crystal	space group	method	remark	calculated fundamental gap from G0W0 without electron–hole interaction [eV]
InTeS	P21/c	G0W0@r²SCAN, before the exciton	-	0.70
triclinic Na4SiO4	P-1	G0W0@r²SCAN, before the exciton	-	6.79
monoclinic Rb6Si2O7	P2_1/c	G0W0@r²SCAN, before the exciton	-	6.17
rhombohedral TlDyS2	R-3m	G0W0@r²SCAN, before the exciton	4f levels left out	2.56